Computed values

Si vacancy with added 2 H near the interface of amorphous SiO2 on amorphous InGaZnO4, 1.8 angstroms inside the SiO2 (amorphous) from interface 1
functional: HSE06
remark: one site in one model; a metastable level; includes a wider rearrangement of the stack; this method missed its lab check
+2/+1 trap level above the valence band edge of amorphous InGaZnO4: 1.64 eV
+1/0 trap level above the valence band edge of amorphous InGaZnO4: 1.54 eV